Simulation summary

α-Si3Ta5 in I4/mcm by DFT (PBEsol) => shear modulus 122 GPa, modulus of elasticity 311 GPa
TaWS4 in Pmmn by r2SCAN+rVV10 => interlayer sliding barrier 1.65 meV Å⁻², interlayer sliding barrier (at the harder gap if there are two) 1.65 meV Å⁻²